Computed values

crystal	symmetry	case	theory	theoretical widest gap in the density of states around E_F [eV]	theoretical HOMO-LUMO gap [eV]
In2SeS	R3m	Te substituting for S, 1 in 7	DFT-LDA	0.387	0.387